When Ga incorporated on the Zn sublattice (site 1 of 3) in 6H-zinc sulfide in P63mc (5.56% Ga) is calculated with DFT-PBEsol, the lattice constant a is 3.800 Å, the lattice constant c is 18.70 Å, the mean distance from the doped site to its 4 nearest neighbours is 2.441 Å and the change in volume per atom is 1.340 %.
We ran DFT-PBEsol on Co2CuAl in C2/c and found that its lattice constant a is 8.654 Å, its lattice constant b is 5.022 Å, its lattice constant c is 4.440 Å, its density is 7.689 g/cm³, its mean distance to the nearest neighbour is 2.461 Å and its β of the conventional cell is 111.1 °.
When Bi incorporated on the Se sublattice (site 2 of 2) in ordered CdSe0.8Te0.2 in I-4m2 (25% Bi) is calculated with DFT-PBE, the lattice constant a is 4.400 Å, the lattice constant c is 33.76 Å, the mean distance from the doped site to its 4 nearest neighbours is 2.964 Å and the change in volume per atom is 5.312 %.
When Pt3NiAl4 in R3 is calculated with DFT-PBEsol, the lattice constant a is 6.805 Å and the lattice constant c is 8.315 Å.
We ran PBE+D3(BJ) on Cl incorporated on the S sublattice (site 2 of 2) in 4H-tin disulfide (1 in 16) and found that its lattice constant a is 3.682 Å, its lattice constant c is 11.61 Å, its mean distance from the doped site to its 3 nearest neighbours is 2.749 Å and its change in volume per atom is 0.968 %.
We ran DFT-PBEsol on Ge incorporated on the As sublattice in ordered NbAs0.5P0.5 in Imm2 (11.1% Ge) and found that its lattice constant a is 3.355 Å, its lattice constant b is 3.409 Å, its lattice constant c is 11.44 Å, its mean distance from the doped site to its 6 nearest neighbours is 2.604 Å and its change in volume per atom is 0.055 %.
We ran DFT-PBE on Mg2GeSiO6 in R3 and found that its lattice constant a is 4.901 Å and its lattice constant c is 13.77 Å.
When ZrTiGe2Si2 in C2 is calculated with DFT-r2SCAN, the lattice constant a is 5.055 Å, the lattice constant b is 8.664 Å, the lattice constant c is 5.103 Å, the density is 5.820 g/cm³, the mean distance to the nearest neighbour is 2.639 Å and the mean distance from Zr to its 10 nearest neighbours is 2.811 Å.
We ran DFT-PBEsol on Sb substituting for Si in YFe2Si2 in I4/mmm (1 in 10) and found that its lattice constant a is 3.947 Å, its lattice constant c is 9.553 Å, its mean distance from the doped site to its 5 nearest neighbours is 2.461 Å and its change in volume per atom is 2.751 %.
When InCu3O2 in R-3m is calculated with DFT-PBEsol, the lattice constant a is 5.739 Å, the lattice constant c is 9.733 Å, the density is 6.055 g/cm³, the mean distance to the nearest neighbour is 1.940 Å and the shortest distance between two atoms is 1.838 Å.
We ran PBE+D3(BJ) on PdAs2 in I4/mmm and found that its lattice constant a is 2.990 Å, its lattice constant c is 11.41 Å, its density is 8.347 g/cm³, its mean distance to the nearest neighbour is 2.707 Å and its mean spacing of the layers is 5.704 Å. Experimentally, PdAs2 (pyrite, Pa-3) has a density of 7.94 g/cm³ (298 K).
When MgCuO2 in I41/amd is calculated with DFT (LDA), the lattice constant a is 3.999 Å, the density is 5.493 g/cm³, the mean distance to the nearest neighbour is 2.003 Å and the shortest distance between two atoms is 2.003 Å.
When Pb incorporated on the Ti sublattice (next to 2 C and 4 N) in Ti2CN in Pmmn (6.25% Pb) is calculated with DFT-r2SCAN, the lattice constant a is 3.059 Å, the lattice constant b is 4.321 Å, the lattice constant c is 6.139 Å, the mean distance from the doped site to its 6 nearest neighbours is 2.260 Å and the change in volume per atom is 3.595 %.
We ran DFT-PBE on Ga4AlB3N8 in Pmm2 and found that its lattice constant a is 2.930 Å, its lattice constant b is 5.901 Å and its lattice constant c is 8.551 Å.
When Sn substituting for In in Al3In in R-3m (under -1.5% of biaxial strain in the (111) plane, 25% Sn) is calculated with DFT-PBE, the lattice constant a is 5.923 Å.
We ran DFT-PBE on Se incorporated on the Cl sublattice in rock-salt silver chloride in Fm-3m (1 in 16) and found that its lattice constant a is 5.636 Å, its mean distance from the doped site to its 6 nearest neighbours is 2.649 Å and its change in volume per atom is 1.633 %.